Computed values

We ran DFT (LDA) on AlSbTeZn [R3m] and found that its mean electron mass is 0.10 m_e.
We ran BEEF-vdW on B2GaP2Sb [P3m1] and found that its mean electron mass is 0.24 m_e.
We ran DFT (r2SCAN) on MgSnN2 [Cm] and found that its mean electron mass is 0.15 m_e.
When Cu2Ga2SSe3 [C2] is calculated with HSEsol, the mean electron mass is 0.13 m_e.
We ran r2SCAN+rVV10 on Pb6S5Te [C2/m] (remark: doubtful) and found that its mean electron mass is 0.17 m_e.
When BaK2O8W2 [R-3m] is calculated with HISS, the mean electron mass is 0.50 m_e.
We ran DFT (PBEsol) on Be3CdSe3Te [R3m] and found that its mean electron mass is 0.28 m_e.
We ran DFT (PBEsol) on AsCaFZn [P4/nmm] and found that its mean electron mass is 0.24 m_e.
We ran hybrid DFT (HSE06) on FeO4Ta [F222] and found that its mean electron mass is 0.59 m_e.
We ran HISS+SOC on Al4AsIn2PSb4 [Cm] and found that its mean electron mass is 0.16 m_e.
We ran DFT (PBEsol) on Be2S2Se3Zn3 [R3m] and found that its mean electron mass is 0.19 m_e.
We ran DFT (r2SCAN) on AgAu3C4N4S4 [Pm] and found that its mean electron mass is 0.91 m_e.
When Hg2Pb4SSe4Te [Cm] is calculated with hybrid DFT (HSE06), the mean electron mass is 0.24 m_e.
When BiRb3Se4 [I-43m] is calculated with DFT (PBEsol), the mean electron mass is 0.55 m_e.
When CsI2RbS6 [Pm] is calculated with DFT (PBEsol) (remark: doubtful: the gap is so narrow that the bands may be inverted), the mean electron mass is 0.21 m_e.
We ran WC on AsNa2PZn2 [P-6m2] and found that its mean electron mass is 0.08 m_e.
When half-Heusler GePdZr is calculated with DFT (LDA), the mean electron mass is 0.69 m_e.
We ran r2SCAN+SOC on Zr3Pd4Bi4 [I-42m] and found that its mean electron mass is 0.30 m_e.
When Al2Ca2Ga2S5Se3 [P1] is calculated with DFT (PBEsol) (remark: doubtful: this method may have relaxed the cell to another structure than the given one), the mean electron mass is 0.55 m_e.
We ran hybrid DFT (HSE06) on GaAl4Sb3As2 [R3m] and found that its mean electron mass is 0.10 m_e.
When As4Se3Te3 [Cm] is calculated with r2SCAN+D3(BJ), the mean electron mass is 0.13 m_e.
When I4Na2Se [I4/mmm] is calculated with AK13 (remark: doubtful), the mean electron mass is 0.69 m_e.
We ran WC on Al4GaN5 [I4/m] and found that its mean electron mass is 0.45 m_e.
We ran hybrid DFT (HSE06) on CaHf2MgO6 [Imm2] and found that its mean electron mass is 0.60 m_e.